{"formula": "AgNiPd6", "sg": "P4/mmm, No. 123", "case": "neutral Pd vacancy (next to 4 Ag and 8 Pd), 32-atom cell", "xc": "HSE06", "remark": "doubtful: the cells may be in different spin or electronic states, so their differences needn't come from the stated change", "DOS within ~0.4 eV of E_F [states/eV per atom]": 0.438, "spin polarization near the Fermi level [%]": -46.32, "total magnetization of the cell [Bohr magnetons]": 12.42, "largest local magnetic moment (spin contribution) [Bohr magnetons]": 1.544}
{"formula": "GaZn2LaGe", "sg": "P4/nmm, No. 129", "xc": "optB86b-vdW", "DOS within ~0.4 eV of E_F [states/eV per atom]": 0.263}
{"formula": "Al3Ga3Y2", "sg": "Pmmm, No. 47", "case": "neutral Ga-on-Y antisite defect, 32-atom cell", "xc": "WC", "DOS within ~0.4 eV of E_F [states/eV per atom]": 0.390}
{"formula": "Cu2Ca2Sr", "sg": "Cc, No. 9", "xc": "PBEsol", "DOS within ~0.4 eV of E_F [states/eV per atom]": 0.657}
{"formula": "Al5NiHf", "sg": "P4/mmm, No. 123", "xc": "MS-PBEl", "DOS within ~0.4 eV of E_F [states/eV per atom]": 0.386}
{"formula": "Pt3CoFe2", "sg": "P4/mmm, No. 123", "case": "Ni substitutional on Co, 12.5% Ni", "xc": "r²SCAN+rVV10", "DOS within ~0.4 eV of E_F [states/eV per atom]": 0.682, "spin polarization near the Fermi level [%]": -58.57, "total magnetization of the cell [Bohr magnetons]": 75.6, "largest local magnetic moment (spin contribution) [Bohr magnetons]": 3.286}
{"formula": "ZrYSe3", "sg": "P-1, No. 2", "case": "neutral Y vacancy, 30-atom cell", "xc": "r2SCAN", "DOS within ~0.4 eV of E_F [states/eV per atom]": 0.336}
{"formula": "fcc gold", "xc": "HISS", "DOS within ~0.4 eV of E_F [states/eV per atom]": 0.232}
{"formula": "SnAl5Ca2Sr3", "sg": "P-6m2, No. 187", "case": "Cd substitutional on Ca, 16.7% Cd", "xc": "r2SCAN", "DOS within ~0.4 eV of E_F [states/eV per atom]": 0.410}
{"formula": "PtFe7", "sg": "Im-3m, No. 229", "case": "neutral Fe vacancy (next to 8 Fe), 32-atom cell", "xc": "r2SCAN", "DOS within ~0.4 eV of E_F [states/eV per atom]": 0.512, "spin polarization near the Fermi level [%]": -50.30, "total magnetization of the cell [Bohr magnetons]": 77.77, "largest local magnetic moment (spin contribution) [Bohr magnetons]": 3.076}
{"formula": "InRu3Sc4", "sg": "P4/mmm, No. 123", "case": "Ti substitutional on Sc, 1 in 16", "xc": "r2SCAN", "DOS within ~0.4 eV of E_F [states/eV per atom]": 0.494}
{"formula": "InAu5Mn", "sg": "P4/mmm, No. 123", "case": "neutral In vacancy, 28-atom cell", "xc": "PBEsol", "DOS within ~0.4 eV of E_F [states/eV per atom]": 0.442, "total magnetization of the cell [Bohr magnetons]": 17.62, "largest local magnetic moment (spin contribution) [Bohr magnetons]": 4.142}
{"formula": "Ti6NO", "sg": "R-3", "xc": "r2SCAN", "DOS within ~0.4 eV of E_F [states/eV per atom]": 0.647}
{"formula": "LaSrAs2O8", "sg": "I-4, No. 82", "case": "Pb substitutional on As (site 1 of 2), 1 in 4", "xc": "r2SCAN", "DOS within ~0.4 eV of E_F [states/eV per atom]": 0.827}
{"formula": "Ru2BaGe2", "sg": "Fddd, No. 70", "xc": "r²SCAN+SOC", "DOS within ~0.4 eV of E_F [states/eV per atom]": 0.315}
{"formula": "Pd2NiAu", "sg": "P4/mmm", "case": "Hg substituting for Au, 1 in 8", "xc": "PBEsol", "DOS within ~0.4 eV of E_F [states/eV per atom]": 1.115, "total magnetization of the cell [Bohr magnetons]": 10.16, "largest local magnetic moment (spin contribution) [Bohr magnetons]": 0.849}